Calculated properties

Task: estimate the GGA-PBE result for Ga3Al3AsP5 (No. 1).
Answer: largest Al–ligand distance in the first coordination shell 2.458 Å

Q: What does GGA-PBE give for Nb5C2N3 (No. 166) (remark: without LO-TO splitting)?
A: The top zone-centre optical mode is 657 cm⁻¹.